Calculated properties

- H-decorated V_Si near the Si3N4/Si(001) interface, in the silicon, 1.2 Å away from interface 1: TASK (remark: one site in one model; one charge is only metastable; includes a wider rearrangement of the stack; the same calculation in HSE06 missed its lab check) Fermi energy relative to the Si VBM at which charge states -1 and -2 are equally stable 3.82 eV, Fermi energy relative to the Si VBM at which charge states -1 and -3 are equally stable 3.01 eV
- AlN(0001) with 0.75 F per top-layer Al atom, surface Al atom (bonded to 3 N, and to O of the adsorbate; 1.9 Å below the adsorbate-free surface's top heavy atom; one of 2 alike) beside intact adsorbed acetic acid, adsorbed at an areal density of 1.00/nm²: r2SCAN ΔSCF on r2SCAN+rVV10 geometries (remark: its lab check passed, but had no case like this; the slab has an unscreened polarization field; a bond of the surface opens) Al 2p3/2 final-state shift vs. the substrate line 0.24 eV
- lone Co atom adsorbed on Ti(0001) with both in-plane lattice constants expanded by 3%: PBEsol (remark: functionals disagree on its spin) dTS(ad–Ti), shortest, lowest-barrier hop 2.20 angstrom, height above the topmost atom of the clean surface at the saddle point of the lowest-barrier hop 1.52 angstrom, adatom local spin magnetic moment, magnitude, by Hirshfeld analysis at the saddle of the minimum-barrier hop 0.05 μ_B
- protolytic elimination of HF from ReF6 + HCOOH to form Re(HCOO)F5 in the gas phase: r2SCAN-D4//ωB97X-D3(BJ) (remark: the same calculation in ωB97M-V missed its lab check on transition metals' reaction enthalpies; strong spin-orbit coupling is left out) enthalpy of reaction at 298 K 24.6 kJ/mol
- the second transition state in the aqueous cleavage of the Sc-N bond of ScF2(H2O)-NHSc(OH)2(H2O) (a cluster model of ScN) by F⁻, 3 further explicit waters, etchant at 1 mol/L, a path on which the metal first binds the new group; at this point: Sc-N breaks and H transfer: ωB97M-V/SMD//B3LYP-D4 Wiberg index of the scissile Sc–N bond to the leaving group 0.13, IAO partial charge of the central Sc 1.42 e, IAO charge q(N) of the leaving atom -1.01 e
- CH3OH on acac-precovered Ru(10-15) (1.8 acac/nm²), 1.69 nm² cell, acac: acetylacetonate: RPBE//rev-vdW-DF2 (remark: the same calculation in rev-vdW-DF2 missed its lab check on clean surfaces) adsorption energy (negative values indicate binding) -0.51 eV
- beta-Ga2O3 [C2/m], P on O's site, on the O site with 4 Ga neighbours at a mean 2.01 Å, net spin 0 μB at charge +5 and 1 μB at charge +4: DD-r2SCAN (remark: it has rearranged away from the named sites; the same atoms are lower as another defect; one charge is never the lowest (negative U); an unsure charge correction) (5+/4+) CTL above the VBM 3.50 eV, (5+/4+) CTL below the CBM 2.04 eV
- BN [F-43m], O on N's site next to a vacancy of N, charge +1, spin 1/2, about Cs symmetry, nucleus: B with 4 N at 1.54 to 1.57 Å, 2.3 Å from the atom with the most spin, mean of 2 alike: DD-PBE0 on HSE06 geometries (remark: this charge is never the stable one) isotropic component of the boron-11 hyperfine interaction 16.2 MHz, dipolar hyperfine coupling T of ¹¹B (A∥ = a_iso + 2T) 0.96 MHz, e²qQ/h for ¹¹B 0.21 MHz, net unpaired spin inside the atomic Voronoi polyhedron 0.011 electrons
- tungsten monocarbide [P-6m2, hexagonal], tin interstitial: optB86b-vdW on r2SCAN geometries (remark: not checked against measurements; it pushes an atom of C off its site) dissolution energy of Sn, referenced to bulk Sn 13.57 eV
- zinc blende ZnS, antisite sulfur on the zinc sublattice, overall spin moment 1 μB when the defect charge is +1, 0 μB when it is 0: HSE06 (remark: the carrier changes its orbital on the way; from an extrapolated curve; such barriers missed their lab check, and real ones can be far lower) classical h⁺ capture barrier (CCD curve crossing, q_initial = 0) 0.00 eV
- boron monoarsenide [F-43m, cubic], one-dimensional strain normal to (100), laterally clamped: r2SCAN interatomic distance of the most elongated B-As neighbor pair at 0% strain in tension 2.072 angstrom, interatomic distance of the most elongated B-As neighbor pair at 1.2% strain in tension 2.081 angstrom, interatomic distance of the most elongated B-As neighbor pair at 3% strain in tension 2.093 angstrom, interatomic distance of the most elongated B-As neighbor pair at 6% strain in tension 2.115 angstrom, interatomic distance of the most elongated B-As neighbor pair at 9% strain in tension 2.136 angstrom, interatomic distance of the most elongated B-As neighbor pair at 12% strain in tension 2.158 angstrom
- gaseous In(NH2)2, name: diamidoindium: binary-encounter-Bethe (BEB) theory on G0W0 levels//ωB97X-D3(BJ) (remark: not checked against measurements) peak position of the electron-impact ionization cross section 76 eV
- Ru(C2H5)Cl(CO)3(ads) → RuCl(CO)3(ads) + C2H5(ads) on mixed-terminated (Al/Ru) RuAl(110): harmonic transition-state theory on optB88-vdW//rev-vdW-DF2 (remark: the same calculation in rev-vdW-DF2 missed its lab check on barriers) log10 of the reverse rate constant in s⁻¹ at 300 °C, per site at unit coverages -1.2
- solid Cr(C10H9)2 (C10H9 has SMILES Cc1ccc2cccc[c-]12), P21/c molecular crystal with 4 formula units in the primitive unit cell: rev-vdW-DF2 (remark: this method missed its lab check on differences between like compounds; this functional's sublimation energies depend on the pseudopotentials) electronic sublimation energy (no vibrational corrections) 124.3 kJ/mol, ΔH_sub(298 K) estimated as ΔE_static − 2RT 119.4 kJ/mol, energy required to separate the crystal into isolated molecules frozen at their crystal geometry 125.8 kJ/mol, energy of the gas-phase optimised molecule relative to the isolated molecule in its crystal conformation -1.5 kJ/mol
- a-HfO2 with OH coverage of 6.7 nm⁻², N atom (bonded to 2 C and Zr; one of 2 alike) of intact adsorbed ZrCp(NMe2)3, adsorbed at an areal density of 0.84/nm²: PBEsol ΔSCF on r2SCAN+rVV10 geometries (remark: not checked against measurements; one small patch, and a learned potential made the glass; a bond of the surface opens) ΔEB(N 1s) referenced to the mean of 3 N atoms bonded to 2 C and Zr in gas-phase CpZr(NMe2)3 -0.84 eV
- amorphous In-Zn-O with In:Zn = 1:3, Zn atom (with a share of the trapped electrons; neighbours O at 2.00, 2.09 and 2.14 Å; nearest metal Zn at 2.47 Å; 1.85 Å from the defect) at an O vacancy holding one H (charge -1; as H on metal; the missing O was bonded to 1 In and 3 Zn; nearest metals Zn at 1.5 Å, Zn at 1.9 Å, In at 2.2 Å, Zn at 2.7 Å and Zn at 2.9 Å): HSE06 ΔSCF on r2SCAN geometries (remark: not checked against measurements; a learned potential made the glass; it may ionize in a larger cell; metals trap two of the electrons, and in HSE06 such forms are almost never as stable as charge +1; without the cell's charged background, about 0.2 eV higher per unit of positive charge) Zn 2p core-level binding energy shift relative to the Zn average in the defect-free film 0.08 eV
- the gas-phase dissociative ionization e⁻ + Mg(SiMe3)Cl → MgCl + SiMe3⁺ + 2 e⁻: ωB97M-V//ωB97X-D3(BJ) (remark: not checked against measurements) 0 K thermochemical threshold energy 8.58 eV
- amorphous Ga-Zn-O with Ga:Zn = 5:1, Zn atom (bonded to 4 O and 1 H; to 5 O without the defect; 2.23 Å from the defect) at interstitial H (charge -1; as H on metal; nearest metals Ga at 1.6 Å, Zn at 2.2 Å, Zn at 2.8 Å, Ga at 2.9 Å and Ga at 3.0 Å): r2SCAN (remark: such values missed their lab check; a learned potential made the glass; usually not the lowest form at this charge) ⁶⁷Zn quadrupole coupling C_Q (eQV_zz/h) -26.9 MHz, ηQ 0.29
- H/Ge(001)-(2×1), H-covered everywhere but the reaction site, reaction Ga(CH3)2* + H* → GaCH3* + CH4(g) (elimination from an adsorbed fragment; the group's CH3 leaves with the other site's H) at the two atoms of one dimer (Ge-Ga(CH3)2 and Ge-H), in-plane supercell area 2.56 nm²: rev-vdW-DF2//r2SCAN+rVV10 (remark: not checked against measurements) reaction energy with products at infinite separation 0.44 eV, pre-desorption reaction energy (to adsorbed products) 0.32 eV, product desorption energy 0.12 eV
- bare Co(0001) slab, surface Co atom (bonded to 9 Co, and to 2 C of the adsorbate; 0.1 Å above the adsorbate-free surface's top heavy atom) beside intact adsorbed CoCp2, adsorbed at an areal density of 1.19/nm²: r2SCAN ΔSCF on r2SCAN+rVV10 geometries (remark: its lab check passed, but had no case like this; partly dissociated, with a bond stretched by over 18%; its calibration, in a metal, may not carry over; at best metastable, as a reacted form is lower; about the mean of a spin-split line) Co 2p3/2 BE (vs. EF, one-point calibration to experiment) 778.29 eV
- otherwise H-covered Si(110), reaction Br* + H* → HBr(g) (recombinative desorption) at two top atoms that face each other across a trough (Si-Br and Si-H), 1.25 nm² cell: rev-vdW-DF2//r2SCAN+rVV10 (remark: r2SCAN+rVV10 missed its lab check on barriers; no saddle was found) activation energy barrier (Ea) 3.11 eV
- α-cristobalite SiO2(101) with 4.9 single silanols per nm², C atom (in C7H17HfN2O2; bonded to 3 H and C; one of 2 alike) of the adsorbed product of the step O-Hf(NEtMe)3* + HCOOH → O-Hf(NEtMe)2(O2CH)* + HNEtMe (earlier: Hf(NEtMe)4 binds at O-H and loses NEtMe as HNEtMe), coverage 0.61 per nm²: HSE06 ΔSCF on r2SCAN+rVV10 geometries (remark: its lab check passed, but had no case like this; the product may have lower forms) binding energy Eb of the carbon 1s level with respect to the vacuum level of the surface without adsorbates (calibrated to one measured line) 289.83 eV
- corundum (aluminum(III) oxide), germanium-lanthanum pair (Ge_Al–La_Al), lowest formation energy configuration for each q: DD-r2SCAN (remark: not checked against measurements) minimum principal component of the elastic dipole tensor, charge state +1, Fermi level at the valence band maximum (positive for expansion) 26.5 eV, intermediate principal component of the defect elastic dipole in charge state +1, Fermi energy at the valence-band maximum, positive for a defect that expands the host 36.0 eV, largest principal elastic dipole component, q = +1, Fermi level referenced to and set at the VBM (positive sign for lattice dilation) 36.0 eV
- interstitial-type O defect near the boundary of non-crystalline ZrO2 on non-crystalline Al2O3, 0.2 Å from interface 2 inside amorphous Al2O3, coordinated by 1 Al + 1 O + 2 Zr in the 0 charge state and by 2 Al + 1 Zr in the -2 state: HSE06 (remark: one site in one model; a metastable level; this method missed its lab check) 0/-1 CTL referenced to the VBM of amorphous ZrO2 2.42 eV, trap level (0/-1) below EC of a-ZrO2 2.64 eV, 0/-1 CTL referenced to the VBM of amorphous Al2O3 2.03 eV, trap level (0/-1) below EC of a-Al2O3 3.41 eV
- HfF4 (-111), top Hf atom (originally bonded to 6 F) carrying 4 hfac (the surface has 4 F fewer), 1.78 nm² slab cell: r2SCAN+rVV10 (remark: a state may be metastable) Bader charge on Hf 2.82 e, total Bader charge on the ligands -2.83 e, outward displacement Δz of the hafnium atom 3.47 angstrom, number of bonds anchoring the hafnium atom to the surface that remain 0
- tetragonal (P42/nmc) HfO2 with S on 1.56% of the anion sites, stress-free, Hf32O63S cell: r2SCAN+rVV10 (remark: this method missed its lab check; the tetragonal cell is distorted, and is tetragonal only on average) relative energy with respect to the ferroelectric Pca2_1 phase 80.0 meV per formula unit
- indium monophosphide, cadmium-cadmium pair (Cd_In–Cd_In), charge -1, spin 1/2, about C2v symmetry, nucleus: Cd with 4 P at 2.54 to 2.60 Å, part of the defect, 2.6 Å from the atom with the most spin, mean of 2 alike: DD-PBE0 on HSE06 geometries (remark: probably depends on the cell's size; the isotropic part lacks core polarization) A_iso(¹¹¹Cd) 101 MHz, anisotropic ¹¹¹Cd hyperfine coupling constant b (A∥ = a + 2b) -16.9 MHz
- gallium mononitride, manganese-nitrogen pair (Mn_Ga–N_i), charge 0, spin 5/2, about C1 symmetry, nucleus: N with 1 N at 1.30 Å, 2 Ga at 1.96 to 1.98 Å and 1 Mn at 2.01 Å, part of the defect, 2.01 Å from the atom with the most spin: r2SCAN on HSE06 geometries (remark: a state with opposed spins is lower; not HSE06's ground state) ¹⁴N NQCC -1.96 MHz, net unpaired spin inside the atomic Voronoi polyhedron 0.152 electrons
- GaSb [F-43m], in tension along [100], other stresses relaxed: PBEsol (remark: not checked against measurements) engineering tensile strain at peak stress 25 %
- bare NiSi (010) substrate (Pnma axes, b < a, c), C atom (bonded to H and 2 C) of intact adsorbed CpH, adsorbed at an areal density of 0.89/nm²: r2SCAN on r2SCAN+rVV10 geometries (remark: the thin slab distorts; the surface is metastable, as it has a lower form) Bader charge on C in the ground state -0.09 e, Q_Bader of C (final state, incl. core-hole charge) -1.21 e, number of electrons gained by the adsorbate on core-hole formation from Bader analysis, which overestimates the charge transfer 0.70
- amorphous In-Ga-O with In:Ga = 3:1, In atom (bonded to 6 O; 2.98 Å from the defect) at interstitial H (charge -1; as H on metal; nearest metals Ga at 1.6 Å, In at 2.3 Å, In at 3.0 Å, Ga at 3.4 Å and In at 3.5 Å): LAK on r2SCAN geometries (remark: such values missed their lab check, which had only other elements; a learned potential made the glass; usually not the lowest form at this charge; includes a lasting rearrangement of the glass) QCC C_Q for In-115 -193 MHz
- a-InGaZnO4, reaction In-O + NH3 → In-NH2 + H-O of one molecule with one In-O bond, lowest of all such bonds tested: r2SCAN+rVV10 (remark: barely checked against measurements; a learned potential made the glass; probably about 0.2 eV too low, to judge by coupled cluster on molecules; the search is unsure in glasses with a metal) relative TS energy ΔETS (w.r.t. the gas-phase reactant and guest-free glass) 0.68 eV